Computed values

Within HISS, a (10-10) film of Al$_3$Co$_2$Hf$_3$Rh (≈12-Å-thick layer with the outermost Hf substituted by Ti, indices in the ordered crystal's lattice basis) is found to have a work function Φ of 3.94 eV.

Within r²SCAN, the (100) surface of BaCa (space group P4/nmm) (11.7 Å film) is found to have a work function Φ of 2.47 eV.

the Al$_4$Ta$_2$Zr(101) surface (space group I4/mmm, #139) (slab thickness = 8.4 Å) was studied in mTASK, where its work function Φ equals 4.20 eV.

the D019 Ir$_3$Mo(10-10) surface (slab thickness = 14.2 Å) was studied in r²SCAN, where its work function Φ equals 4.93 eV.

Within PBEsol, the (100) surface of ScFeSi (space group P4/nmm) (9.7 Å film) is found to have a work function Φ of 4.11 eV.

the Ir$_3$Rh(0001) surface (space group P6$_3$/mmc, #194) (slab thickness = 6.6 Å) was studied in r²SCAN+rVV10, where its work function Φ equals 5.70 eV.

The (100) surface of Mg4Bi2N (space group I4/mmm) (4.3 Å film) was studied in r²SCAN (remark: doubtful), where its work function Φ equals 4.32 eV.

the In$_2$Te(0001) surface (space group P-3m1, #164) (slab thickness = 11.0 Å) was studied in HSE06, where its work function Φ equals 3.34 eV.

the AlAuTi(11-20) surface (space group P6$_3$/mmc, #194) (slab thickness = 8.8 Å) was studied in HSE06, where its work function Φ equals 4.71 eV.

Within PBEsol, the Au$_3$Sb$_2$Sn(100) surface (space group I4/mmm, #139) (slab thickness = 8.0 Å) is found to have a work function Φ of 4.59 eV.

Within TASK, the HfMoSi(10-10) surface (space group P-62m, #189) (slab thickness = 6.1 Å) is found to have a work function Φ of 3.64 eV.

The (001) surface of Rh2AsSb (space group P21/c) (8.7 Å film) was studied in HSE06, where its work function Φ equals 4.75 eV.

Within r²SCAN, a (100) film of B$_2$Ta$_2$W (≈12-Å-thick layer with the outermost Ta substituted by Mo, indices in the ordered crystal's lattice basis) is found to have a work function Φ of 4.56 eV.

the rhombohedral lanthanum cobalt manganite(11-20) surface (slab thickness = 8.2 Å) was studied in PBEsol, where its work function Φ equals 4.62 eV.

Within HSE12, the (10-11) surface of Sb3Te2 (space group R-3m) (10.9 Å film) is found to have a work function Φ of 4.97 eV.

Within HSE06, the AlBaCu$_2$(10-10) surface (space group P6$_3$/mmc, #194) (slab thickness = 7.4 Å) is found to have a work function Φ of 2.98 eV.

the BaCoSi$_2$(100) surface (space group Pmmn, #59) (slab thickness = 9.7 Å) was studied in rev-vdW-DF2, where its work function Φ equals 3.26 eV.

Within HSE06, the (100) surface of ZrSi2 (space group Cmcm) (3.7 Å film) is found to have a work function Φ of 4.32 eV. Measurements on ZrSi2 (Cmcm) find a work function of 3.9 eV.

A (110) film of Ti3V (about 11 Å thick, with Hf for the outermost Ti) was studied in r²SCAN, where its work function Φ equals 3.10 eV.

A sheet of NbTe2 (space group P63/mmc) (2 layers) was studied in HISS (remark: doubtful), where its work function Φ equals 5.42 eV.

the Ir$_2$Sc$_3$Zn(110) surface (space group P4/mmm, #123) (slab thickness = 9.0 Å) was studied in PBEsol, where its work function Φ equals 3.96 eV.

the Bi$_2$In$_3$La(001) surface (space group C2/c, #15) (slab thickness = 13.8 Å) was studied in optPBE-vdW, where its work function Φ equals 4.20 eV.

Within TASK, the Ni$_3$Ta(10-10) surface (space group P6$_3$/mmc, #194) (slab thickness = 8.8 Å) is found to have a work function Φ of 4.29 eV.

The (110) surface of Zr4Ta2C5 (space group C2/m) (9.3 Å film) was studied in PBEsol, where its work function Φ equals 2.76 eV.

the Cu$_4$Ni$_4$Pd(001) surface (space group I4/mmm, #139) (slab thickness = 3.5 Å) was studied in optPBE-vdW, where its work function Φ equals 5.07 eV.

Within HLE16, the (110) surface of LiLuNiGe (space group F-43m) (8.7 Å film) is found to have a work function Φ of 2.51 eV.

A sheet of NbPtS$_2$Se$_2$ (space group Pm, #6) (2-layer) was studied in HSE06+D3(BJ) (remark: doubtful), where its work function Φ equals 5.13 eV.

the Hf$_2$N$_6$Sc$_3$Zr(010) surface (space group C2/m, #12) (slab thickness = 14.3 Å) was studied in PBEsol, where its work function Φ equals 2.71 eV.

the Ga$_2$NbTa$_2$(100) surface (space group P4/mbm, #127) (slab thickness = 6.8 Å) was studied in LDA, where its work function Φ equals 4.57 eV.

the CuRh$_3$Zn$_2$(010) surface (space group Cmmm, #65) (slab thickness = 18.9 Å) was studied in PBEsol, where its work function Φ equals 5.05 eV.

Within HISS, the Cu$_3$Ga$_3$Rh(0001) surface (space group P6$_3$/m, #176) (slab thickness = 8.2 Å) is found to have a work function Φ of 4.74 eV.

The (110) surface of MgLa2Zn (space group P4/mmm) (5.3 Å film) was studied in PBEsol, where its work function Φ equals 2.93 eV.